compound & case & method & remark & result \\
\hline
Si(111), with one H on each top Si atom, then modified (added H: 3.5 per nm²) & recoil ejection of SiH2 from the surface, SiH2 recoiling as a unit along the outward normal, bound to the surface by 2 Si–Si bonds, its Si initially 0.94 Å below the uppermost atom, 1.15 nm² supercell at 0 K & HSE06 on r2SCAN geometries & the same calculation in r2SCAN missed its lab check on differences between elements' cohesive energies & energy cost of removing a neutral SiH2 group with both fragment and surface held rigid 4.93 eV \\
Cl-covered Si0.5Ge0.5(100)(2×1) (two Cl per dimer, one on each atom) & recoil ejection of Cl from the surface, Cl recoil perpendicular to and away from the surface, outermost site, 1 Cl–Ge surface bond, cell area 1.22 nm², 0 K & RPBE on r2SCAN geometries & not checked against measurements & neutral Cl removal energy at frozen geometry 3.27 eV \\
α-cristobalite SiO2(101) with 4.9 OCH3 per nm² & recoil ejection of H from the surface, H recoil perpendicular to and away from the surface, outermost site, 1 H–C surface bond, cell area 1.63 nm², 0 K & HSE06 on r2SCAN geometries & not checked against measurements & neutral H removal energy at frozen geometry 4.73 eV \\
β-Si3N4(0001) with 6.0 F and 6.0 NH per nm² & recoil ejection of SiF from the surface, kick 25° from the outward normal at a random open azimuth to the group SiF as a whole, which has 3 Si-N bonds to the surface and whose Si lies 1.28 Å below the highest atom, 1.50 nm² cell at 0 K & r2SCAN & not checked against measurements & energy cost of removing a neutral SiF group with both fragment and surface held rigid 13.22 eV \\